crystal & space group & system & method & remark & result \\
\hline
orthorhombic YAlO$_3$(110) contacted by ζ-Fe2N-type W$_2$C(010) & - & - & r²SCAN+rVV10 with HSE06 band edges & this method failed a lab check: a barrier's change between two metals on one substrate & n-type SBH 2.56 eV; p-type SBH 4.79 eV \\
gallium monosulfide & P$\bar{6}$m2 & - & r²SCAN with spin–orbit coupling & - & equilibrium electron-hole pair density of the undoped crystal at 900 K 9.5e+14 cm⁻³ \\
Pd$_2$Cu$_5$Au & I4/mmm & - & r2SCAN meta-GGA & - & Au NQCC (absolute value) 176 MHz; max. NQR freq. (Au) 88.2 MHz \\
monolayer MoTe2 on Al(110) & - & - & r²SCAN+rVV10 & - & change in vacuum level upon adsorption of the 2D material 0.018 eV \\
orpiment (arsenious sulfide) & P2$_1$/c & - & r²SCAN with spin–orbit coupling & - & S$_{undoped}$(900 K) 88 μV K⁻¹ \\
palladium(II) sulfite & P2$_1$/m & at a temperature of 600 K & r²SCAN+rVV10 & - & median free path of the heat carriers 13 nm; median heat-carrier lifetime 3.3 ps \\
AuAsSe & Pca21 & - & r²SCAN+rVV10 & - & electric field gradient V$_{zz}$ at Au 24.3 ×10²¹ V/m²; electric field gradient asymmetry η at the gold nucleus 0.21; Au NQCC (absolute value) 321 MHz; max. NQR freq. (Au) 162 MHz \\
magnesium germanium nitride & Cm & Al substitutional on Ge, 2a site at x = 0.75, y = 0, z = 0.27, in equilibrium with the competing phases the host would decompose into & r²SCAN with HSE06 band edges & further charges may be stable & defect formation energy E^f for a mid-gap Fermi level 0.65 eV \\
K$_2$AuVS$_4$ & Fddd & - & r²SCAN+rVV10 & - & Au NQCC (absolute value) 204 MHz; max. NQR freq. (Au) 103 MHz; electric field gradient asymmetry η at the vanadium nucleus 0.54 \\
CaMn(PO$_4$)$_2$ & P$\bar{3}$ & - & r²SCAN with spin–orbit coupling & - & magnetic anisotropy energy density 0.0024 MJ/m³; magneto-crystalline anisotropy energy E$_{MCA}$ 0.0020 meV per magnetic atom \\
La$_4$YIn & P2$_1$/m & - & r2SCAN meta-GGA & - & total density of states (TDOS) at E$_F$ 1.10 per eV per atom; band value of the electronic specific heat coefficient 15.54 mJ/(mol K²) \\
CrNi$_2$ & I4/mmm & - & r²SCAN with spin–orbit coupling & - & orbital magnetic moment of chromium with spins along c -0.007 Bohr magnetons; m$_{orb}$(Cr) for M ∥ [1 $\bar{1}$ 0] 0.004 Bohr magnetons \\
scheelite-type calcium selenate & - & O self-interstitial, μ$_i$ fixed by the host's decomposition phases & r²SCAN with HSE06 band edges & - & energy of formation for net charge +2 with the electron chemical potential at the VBM -0.12 eV \\
Zr$_2$MnPd & P4/mmm & - & r²SCAN with spin–orbit coupling & - & magnetic anisotropy energy density 0.27 MJ/m³; magneto-crystalline anisotropy energy E$_{MCA}$ 0.13 meV per magnetic atom; μ₀H_K 2.4 T; magnetic hardness parameter κ 2.05; theoretical limit of the magnetic energy product (BH)_max 16 kJ/m³ \\
Mn2Pd3O8 & C2/m & - & r²SCAN with spin–orbit coupling & - & orbital moment per Mn atom for M ∥ [1 0 0.63] -0.003 Bohr magnetons; orbital moment μ$_L$ of Mn for b-axis magnetisation -0.002 Bohr magnetons \\
ScPtSi$_2$ & Cmcm & - & r2SCAN meta-GGA & - & electric field gradient V$_{zz}$ at Pt -15.0 ×10²¹ V/m²; electric field gradient asymmetry η at the platinum nucleus 0.06 \\
CoAu2Sn4 & C2/m & 197Au Mössbauer spectrum & r2SCAN meta-GGA & - & nuclear quadrupole splitting of Au -2.10 mm/s; electric field gradient V$_{zz}$ at Au -19.5 ×10²¹ V/m²; electric field gradient asymmetry η at the gold nucleus 0.33 \\
Al$_4$SnO$_7$ & Pmn2$_1$ & vanadium substitutional on Al, 4b lattice site, (x, y, z) = (0.24, 0.67, 0.01), growth limit where this defect forms most easily & r²SCAN with HSE06 band edges & - & energy of formation for net charge +2 with the electron chemical potential at the VBM -2.34 eV; energy of formation for net charge +1 with the electron chemical potential at the VBM -1.26 eV; energy of formation for net charge 0 with the electron chemical potential at the VBM 0.69 eV; energy of formation for net charge -1 with the electron chemical potential at the VBM 5.02 eV; energy of formation for net charge -2 with the electron chemical potential at the VBM 9.49 eV; energy of formation for net charge -3 with the electron chemical potential at the VBM 14.23 eV \\
monoclinic aluminum orthoniobate & C2/m & Tb substitutional on Nb, under the most favorable growth conditions for the defect & r²SCAN with HSE06 band edges & further charges may be stable & energy of formation for net charge 0 with the electron chemical potential at the VBM 4.39 eV; energy of formation for net charge -1 with the electron chemical potential at the VBM 6.72 eV; energy of formation for net charge -2 with the electron chemical potential at the VBM 9.38 eV \\
zinc monoxide & P3m1 & - & r²SCAN with spin–orbit coupling & The undoped crystal's own electrons and holes change the coefficient by 10 μV/K or more up to 10¹⁸ per cm³ at 900 K, and the second set's often at heavier doping and lower temperature too. Those values hang on the gap, and on giving electrons and holes the same relaxation time. r2SCAN usually makes a gap too narrow. HSE06 gives these bands a gap of 2.44 eV & thermopower S (undoped, a direction, 600 K) -762 μV K⁻¹; intrinsic Seebeck coefficient along the c axis at 600 K -856 μV K⁻¹ \\
iron cobaltite & P4$_1$22 & - & r²SCAN+U & - & minimum Co–O interatomic distance 1.92 Å; minimum Fe–O interatomic distance 2.01 Å \\
Sc$_2$Pd$_9$Pt & P4/mmm & - & r2SCAN meta-GGA & - & electric field gradient V$_{zz}$ at Pt -8.23 ×10²¹ V/m²; electric field gradient asymmetry η at the platinum nucleus 0.00 \\
MoFeB & Pnma & - & r²SCAN with spin–orbit coupling & - & orbital moment per Fe atom for M ∥ [0.80 0 1] 0.050 Bohr magnetons \\
ScHfCoSi$_2$ & C2/m & - & r²SCAN with spin–orbit coupling & - & magnetic anisotropy energy density 0.046 MJ/m³; magneto-crystalline anisotropy energy E$_{MCA}$ 0.022 meV per magnetic atom \\